First-principles data

At the r²SCAN+rVV10 level, B-site Cl (Cl_B) (site 1 of 3) in Ta₃W₃B₄ (Cm) (1 in 12) shows a near-Fermi-level density of states (DOS, window half-width ≈ 0.4 eV) of 0.362 states/eV per atom. At the r²SCAN+SOC level, Lu substituting for La (next to 4 Ag and 8 Si) in La2AgSi3 (Fmmm) (1 in 8) shows a near-Fermi-level density of states (DOS, window half-width ≈ 0.4 eV) of 0.365 states/eV per atom. At the vdW-DF-cx level, a neutral Ir interstitial in Ir2Al3 (P-3m1) (45-atom cell) shows a near-Fermi-level density of states (DOS, window half-width ≈ 0.4 eV) of 0.439 states/eV per atom. At the vdW-DF3-opt1 level, Pd substituting for Au (next to 3 Au) in Ba2Au3Ge (Pmm2) (16.7% Pd) shows a near-Fermi-level density of states (DOS, window half-width ≈ 0.4 eV) of 0.536 states/eV per atom. At the AM05 level, a neutral La vacancy in La2Ni4GeSi3 (P-4m2) (30-atom cell) shows a near-Fermi-level density of states (DOS, window half-width ≈ 0.4 eV) of 0.634 states/eV per atom. At the optPBE-vdW level, La₃Co₂Sn₇ (P2/m) shows a near-Fermi-level density of states (DOS, window half-width ≈ 0.4 eV) of 0.692 states/eV per atom. According to DFT (PBEsol), Sc₄MoAl₃ (I4/mmm) has a near-Fermi-level density of states (DOS, window half-width ≈ 0.4 eV) of 0.679 states/eV per atom. According to N12, a neutral Ir vacancy defect (Vac_Ir) (site 2 of 3) in TaIr₅ (Cmmm) (36-atom cell) has a near-Fermi-level density of states (DOS, window half-width ≈ 0.4 eV) of 0.756 states/eV per atom. At the r2SCAN meta-GGA level, Ga substituting for Sn in Ca3Au4Sn (R-3m) (1 in 4) shows a near-Fermi-level density of states (DOS, window half-width ≈ 0.4 eV) of 0.374 states/eV per atom. At the HSE06 hybrid DFT level, Ru₂Co₃NiAl₆ (Pmmm) shows a near-Fermi-level density of states (DOS, window half-width ≈ 0.4 eV) of 0.203 states/eV per atom. According to DFT (PBEsol), a neutral Nb vacancy defect (Vac_Nb) in Ti₃Nb₂Al₂ (R3̄m) (28-atom cell) has a near-Fermi-level density of states (DOS, window half-width ≈ 0.4 eV) of 1.042 states/eV per atom. According to HSE06 hybrid DFT, a neutral C vacancy defect (Vac_C) in epsilon carbide (Fe₃C) (24-atom cell) has a near-Fermi-level density of states (DOS, window half-width ≈ 0.4 eV) of 0.355 states/eV per atom, a spin polarization near E_F of -45.99 %, a net magnetic moment of the simulation cell (spin only) of 50.07 μ_B and a maximum atom-resolved spin moment of 3.104 μ_B. According to HSE06 hybrid DFT, Rb substituting for Sr in SrCuO2 (Cmcm) (25% Rb) has a near-Fermi-level density of states (DOS, window half-width ≈ 0.4 eV) of 0.132 states/eV per atom. According to HSE06 hybrid DFT, Pd-site Cu (Cu_Pd) (8-fold site) in Ti₃Pd₄ (R3̄) (1 in 16) has a near-Fermi-level density of states (DOS, window half-width ≈ 0.4 eV) of 0.563 states/eV per atom. At the HSE06 hybrid DFT level, Cu-site Pd (Pd_Cu) (site 1 of 2) in AgCu₆In (P6̄m2) (1 in 18) shows a near-Fermi-level density of states (DOS, window half-width ≈ 0.4 eV) of 0.214 states/eV per atom. According to HSE12s, ordered Hf₀.₂Ti₀.₈C (I4/m) has a near-Fermi-level density of states (DOS, window half-width ≈ 0.4 eV) of 0.099 states/eV per atom.